Calculated properties

ZrCu6Ga6 [C2/m], neutral vacancy on the Cu sublattice (site 1 of 2), 26-atom host supercell, chemical potentials taken from the elemental phases by HSE06 (remark: doubtful: it includes the strain energy of another functional's geometry) -> ΔEf 0.85 eV
RhPt2B [Pmmn], neutral Pt-on-Rh antisite, 32-atom host supercell, chemical potentials taken from the elemental phases by rev-vdW-DF2 (remark: doubtful: it includes the strain energy of another functional's geometry) -> ΔEf 0.11 eV
TaCoCuAl [P4mm], (1 1 0) face, 4.0 Å thick by r2SCAN -> electronic DOS in a window of about ±0.2 eV centered on the Fermi energy 0.817 states/eV per atom
Hf2ZrIrN [Cmcm], Ru-on-Ir substitution, 1 in every 6 substituted by PET-OMAD-S (machine-learned potential) -> ΔE_sub 0.87 eV
ordered GaTe0.5Se0.5 [P3m1], two-dimensional crystal, number of layers: 1 by MS2 (remark: doubtful: the run may have ended in a false, metastable or unconverged electronic or spin state) -> electron affinity χ 3.70 eV
YSc3GaN5 [Imm2] by HSE06 -> calculated energy band gap 1.50 eV
TaNbSnO6 [Cm] by r²SCAN+rVV10 (remark: doubtful: it includes the strain energy of another functional's geometry) -> E_mix (ref. Ta2SnO6 and Nb2SnO6, both C2/m) -3.635 meV per atom
Ti3FeRh2 [P4/mmm], (1 1 0) face, 6.2 Å thick by HISS (remark: doubtful) -> electronic DOS in a window of about ±0.2 eV centered on the Fermi energy 0.639 states/eV per atom
Sc6Sn2O [P-3m1], (0001) face, 10.2 Å thick by HSE06 -> calculated energy band gap 0.00 eV
Co6BSi2 [P-62m] by SevenNet-0 (machine-learned potential) (remark: doubtful: it relaxed to a cell whose proportions differ from the given one's by over 8%) -> ΔHf -0.43 eV/atom
CaNbRh2, film with its surfaces parallel to the (110) planes, slab thickness of about 9 Å, indexed in the ordered cell, Ca atoms nearest the surface replaced with Sr by rev-vdW-DF2 -> electronic DOS in a window of about ±0.2 eV centered on the Fermi energy 0.810 states/eV per atom
ZnInGeAs3 [Cm], Ga-on-Zn substitution, 1 in every 6 substituted by r2SCAN -> ΔE_sub 0.16 eV
InGa5AlSb7 [Cm], neutral vacancy on the Ga sublattice (site 5 of 5), 28-atom simulation cell by PBEsol -> calculated E_LUMO − E_HOMO 0.000 eV
Rb2InBiI6 [Fm-3m] by B3PW91 -> calculated energy band gap 1.24 eV
Sn3Ge3Si [Cm], neutral vacancy on the Sn sublattice (site 4 of 6), 42-atom simulation cell by HSE06 (remark: doubtful) -> electronic DOS in a window of about ±0.4 eV centered on the Fermi energy 0.126 states/eV per atom
ordered In0.5Ga1.5Al2N3P [Cm] by PBEsol -> atomic volume 13.4 Å^3/atom
Sc2Ag3 [I4/mmm] by r2SCAN -> a-axis lattice constant 3.503 angstrom, unit cell dimension c 15.61 angstrom, mass density 7.170 g cm⁻³, average nearest-neighbor distance ⟨dNN⟩ 2.910 angstrom, avg. distance from Ag to its 14 NNs 3.113 angstrom
PtAu2 [I4/mmm], neutral vacancy on the Pt sublattice, in the gold-rich limit, using a cell of 27 atoms by r2SCAN -> ΔEf 0.64 eV
Sc6SbSe5 [C2/m], Te-on-Se substitution (site 1 of 3), 1 in every 20 substituted by r2SCAN -> ΔE_sub 1.23 eV
Nb2MoAl3N6 [P3m1] by r²SCAN+rVV10 -> electronic DOS in a window of about ±0.4 eV centered on the Fermi energy 0.453 states/eV per atom
MoCo2 [P63/mmc], (10-10) face, 12.0 Å thick by MS1 (remark: doubtful: it includes the strain energy of another functional's geometry) -> surface energy γ 2.50 J/m^2
La2Ti13Se12 [P1], dopants close together by HSE06 (remark: doubtful: it includes the strain energy of another functional's geometry) -> pair interaction energy (negative = attractive) 0.938 eV
orthorhombic CuGeO3 [Pmma], C-on-Ge substitution, 1 in every 6 substituted by PBEsol+DMFT (remark: not the ground state) -> maximum long-time d-shell magnetic moment in the paramagnetic phase 0.863 μ_B, largest instantaneous d-electron local moment 0.941 μ_B
VCr3 [Cmcm], neutral C in an interstitial position, 32-atom simulation cell by HSE06 -> electronic DOS in a window of about ±0.4 eV centered on the Fermi energy 0.433 states/eV per atom